With r²SCAN+U, we obtain for Ti₅Cr₂O₁₃ (P-1, #2) a valence-band separation Ev1 − Ev2 within the VBM spin channel of 0.24 eV.
With r²SCAN+U, we obtain for Fe₂CuH₂As₂O₁₀ (P-1, #2) a valence-band separation Ev1 − Ev2 within the VBM spin channel of 0.08 eV.
With r2SCAN meta-GGA, we obtain for PuLi₂K₂S₄ (C2/m, #12) a valence-band separation Ev1 − Ev2 within the VBM spin channel of 0.09 eV.
Calculations on WIn₃O₇ (P1, #1) with r²SCAN+U yield a valence-band separation Ev1 − Ev2 within the VBM spin channel of 0.01 eV.
With r²SCAN+U, we obtain for 6H-A NiBa₃Sb₂O₉ a valence-band separation Ev1 − Ev2 within the VBM spin channel of 0.00 eV.
Calculations on SrMn(CO3)2 (R-3) with r²SCAN+U yield a valence-band separation Ev1 − Ev2 within the VBM spin channel of 0.00 eV.
With r²SCAN+U+rVV10, we obtain for CoCsBr₃ (C2/m, #12) a valence-band separation Ev1 − Ev2 within the VBM spin channel of 0.08 eV.
With r²SCAN+U, we obtain for CrO₅P (Cc, #9) a valence-band separation Ev1 − Ev2 within the VBM spin channel of 0.06 eV.
Calculations on Cu₂Y₂O₅ (Pnma, #62) with r2SCAN meta-GGA yield a valence-band separation Ev1 − Ev2 within the VBM spin channel of 0.00 eV.
With r2SCAN meta-GGA, we obtain for AgTeO₄ (Pca2₁, #29) a valence-band separation Ev1 − Ev2 within the VBM spin channel of 0.02 eV.
With r2SCAN meta-GGA, we obtain for V₂La₂N₅ (P1, #1) a valence-band separation Ev1 − Ev2 within the VBM spin channel of 0.01 eV.
With r²SCAN+U, we obtain for TaCr₂LiO₆ (R3, #146) a valence-band separation Ev1 − Ev2 within the VBM spin channel of 0.00 eV.
Calculations on PuAc₃K₄O₈ (R-3m, #166) with r2SCAN meta-GGA yield a valence-band separation Ev1 − Ev2 within the VBM spin channel of 0.11 eV and an energy separation between the spin-up and spin-down valence-band maxima of 2.66 eV.
Calculations on MnCu₂TlCl₈ (P-1, #2) with r²SCAN+U+rVV10 yield a valence-band separation Ev1 − Ev2 within the VBM spin channel of 0.09 eV.
With r²SCAN+U, we obtain for TbFe3(BO3)4 (R32) a valence-band separation Ev1 − Ev2 within the VBM spin channel of 0.15 eV.
With r²SCAN+U, we obtain for FrCe(SO4)2 (P-3) a valence-band separation Ev1 − Ev2 within the VBM spin channel of 2.35 eV and an energy separation between the spin-up and spin-down valence-band maxima of 2.36 eV.
With r²SCAN+U, we obtain for MoMnSr₂O₆ (P1, #1) a valence-band separation Ev1 − Ev2 within the VBM spin channel of 0.43 eV.
With r2SCAN meta-GGA, we obtain for KEuSO₄F (P-1, #2) a valence-band separation Ev1 − Ev2 within the VBM spin channel of 0.00 eV.
With r²SCAN+rVV10, we obtain for ULiBr₄ (C2/m, #12) a valence-band separation Ev1 − Ev2 within the VBM spin channel of 0.03 eV.
Calculations on C8H3Cl2CuNO4 (P21/c) with r²SCAN+rVV10 yield a valence-band separation Ev1 − Ev2 within the VBM spin channel of 0.00 eV.
Calculations on Ga₂FeS₄ (P-3m1, #164) with r²SCAN+rVV10 yield a valence-band separation Ev1 − Ev2 within the VBM spin channel of 0.00 eV.
With r²SCAN+rVV10, we obtain for C₁₂H₂₄CuN₁₀O₈ (P-1, #2) a valence-band separation Ev1 − Ev2 within the VBM spin channel of 0.65 eV and an energy separation between the spin-up and spin-down valence-band maxima of 0.15 eV.
Calculations on CeLiF₄ (I4₁/a, #88) with r²SCAN+U yield a valence-band separation Ev1 − Ev2 within the VBM spin channel of 0.00 eV.
Calculations on VP₄O₁₂ (C2/c, #15) with r²SCAN+U yield a valence-band separation Ev1 − Ev2 within the VBM spin channel of 0.00 eV.